First-principles data

Within optB86b-vdW, a (110) slab of Ru2WTi3 in No. 123 (8.7 Å slab) is found to have a theoretical band gap Eg of 0.00 eV. Within r2SCAN+D3(BJ)-ATM, aluminum-site rhodium (Rh(Al)) in chalcopyrite silver aluminum sulfide (1/8 substitution) is found to have a total magnetic moment per cell of 2 Bohr magnetons and a largest single-site spin moment (m_max) of 1.145 Bohr magnetons. Antimony-site scandium (Sc(Sb)) in rhombohedral antimony telluride in No. 166 (1/14 substitution) was studied in rVV10, where its theoretical largest gap near EF equals 0.351 eV and its theoretical energy gap between occupied and unoccupied states equals 0.351 eV. As measured, undoped Sb2Te3 (rhombohedral, R-3m) has a band gap of 0.3 eV. The (11-20) surface of Hf3ZrBi2As2 in P3m1 (9.8 Å film) was studied in HSE06, where its work function equals 4.03 eV. Within r2SCAN, InAl3P2Sb2 in Cm is found to have a volume per atom of 26.1 Å³/atom. Within r2SCAN, Ni substituting for Cu in NbCo2Cu in Fm-3m (1 in 8) is found to have a cell parameter a of 5.793 Å, an average of the 8 shortest interatomic distances from the doping site of 2.517 Å and a relative variation of the volume per atom of -0.227 %. Within r2SCAN+SOC, barium-site bismuth (Bi(Ba)) (site 2 of 2) in 9R-barium ruthenate in No. 166 (1/6 substitution) is found to have a DOS within ~0.4 eV of EF of 0.525 states/eV per atom. Pt substituting for Au in TiCo4Au in F-43m (1 in 4) was studied in PBEsol (remark: doubtful: two programs disagree under PBEsol), where its total magnetic moment per cell equals 18.89 Bohr magnetons. Bismuth-site hafnium (Hf(Bi)) in BiAgSrSe3 in No. 11 (1/4 substitution) was studied in HSE06, where its substitution energy E_sub equals -2.05 eV. Within LDA (VWN), the (11-20) surface of NbCu2 in P6/mmm (10.6 Å film) (remark: doubtful: it includes the strain energy of another functional's geometry) is found to have a surface energy per unit area of 2.62 J/m^2. A (110) slab of ordered Rb0.5K0.5Br0.5I0.5 in No. 123 (13.8 Å slab) was studied in LDA, where its valence band maximum below the vacuum level equals 6.00 eV. As2Sb2Te3 in No. 12 was studied in rVV10, where its DOS within ~0.4 eV of EF equals 0.201 states/eV per atom. A slab cut parallel to the (001) plane of Ni2Nb (approximately 11 Å thick, indexed in the unit cell of the ordered structure) was studied in PBEsol, where its theoretical band gap Eg equals 0.00 eV. Within r2SCAN, a neutral vacant carbon site (Va(C)) in Cr2Ti3C2N3 in No. 166 (supercell size: 40 atoms) is found to have a DOS within ~0.4 eV of EF of 0.276 states/eV per atom, a spin polarization P close to the Fermi level of -17.77 %, a total magnetic moment per cell of 18.37 Bohr magnetons and a largest single-site spin moment (m_max) of 2.343 Bohr magnetons. Nitrogen-site boron (B(N)) in InTi2N in No. 194 (1/8 substitution) was studied in r2SCAN, where its DOS within ~0.4 eV of EF equals 0.499 states/eV per atom. Within HISS, a (001) slab of PdLaGe2 in No. 63 (4.4 Å slab) (remark: doubtful: it includes the strain energy of another functional's geometry) is found to have a surface energy per unit area of 1.12 J/m^2. The (010) surface of Ba2NiB2O6 in C2/m (7.9 Å film) was studied in HSE06, where its valence band maximum below the vacuum level equals 6.12 eV. Within TPSS, gallium-site cadmium (Cd(Ga)) in VGa3O7 in No. 160 (1/9 substitution) is found to have a theoretical largest gap near EF of 3.129 eV and a theoretical energy gap between occupied and unoccupied states of 0.000 eV. Within HSE06, the (100) surface of W5Ag3 in Immm (5.0 Å film) (remark: doubtful: the cell's symmetry or starting geometry may have kept it from a lower structure) is found to have a DOS within ~0.2 eV of EF of 0.685 states/eV per atom. Within MGGAC, neutral antisite niobium on the titanium sublattice (Nb(Ti)) (site 2 of 2) in NbTi2Zr2N5 in No. 160 (supercell size: 40 atoms) (remark: doubtful: the cells may differ in a second way, such as a distortion that only some of them made, so their differences needn't come from the stated change) is found to have a DOS within ~0.4 eV of EF of 0.373 states/eV per atom. A (110) slab of AgTi2Zr3 in No. 123 (4.3 Å slab) was studied in PBEsol+DMFT, where its largest screened d-shell local moment in the paramagnetic phase equals 0.144 Bohr magnetons, its largest instantaneous d-shell magnetic moment equals 1.659 Bohr magnetons and its mass enhancement factor equals 1.073. Within PBEsol, Pt5ScAs in No. 123 (remark: doubtful: the average over energy may be far from the value at the Fermi level itself, and can even change the other way) is found to have a DOS within ~0.4 eV of EF of 0.252 states/eV per atom. PtNbS2Se2 in No. 6 was studied in rVV10 (remark: without LO-TO splitting), where its top zone-centre optical mode equals 335 cm^-1. Ag3Cu2 in R-3m was studied in PET-OMat-S (machine-learned potential), where its K0 equals 102 GPa. ilmenite-type magnesium metagermanate was studied in HSE06, where its cell parameter a equals 4.936 Å and its c-axis lattice parameter equals 13.75 Å. Experimentally, MgGeO3 (R-3) has a = 4.933, c = 13.734 Å (ilmenite type, high-pressure phase). Within LDA, a neutral interstitial nitrogen atom (N(i)) in Bi3Ba7O2 in No. 139 (relative to the pure elements, supercell of 24 atoms) (remark: doubtful: it includes the strain energy of another functional's geometry) is found to have a ΔEf of -0.47 eV. Within r2SCAN, vanadium-site iron (Fe(V)) in V2UO6 in No. 162 (1/6 substitution) is found to have a total magnetic moment per cell of 15 Bohr magnetons and a largest single-site spin moment (m_max) of 3.887 Bohr magnetons. Within PBEsol, Cd substituting for Ag (next to 2 Ag and 10 Au) in Au7Ag3 in C2/m (6.67% Cd) is found to have a DOS within ~0.4 eV of EF of 0.262 states/eV per atom. HgAg2SiSe3Te in No. 8 was studied in r2SCAN, where its cell parameter a equals 8.532 Å, its length of lattice vector b equals 8.377 Å and its c-axis lattice parameter equals 7.359 Å. Within PBEsol, MnFeS3 in P21/m is found to have a volume per atom of 14.1 Å³/atom. Within r2SCAN+D3(BJ), a neutral sulfur self-interstitial (S(i)) in HfSTe in No. 11 (relative to the pure elements, supercell of 24 atoms) is found to have a ΔEf of 0.93 eV. A (100) slab of orthorhombic zinc tin nitride in No. 33 (8.8 Å slab) was studied in r2SCAN, where its valence band maximum below the vacuum level equals 5.18 eV.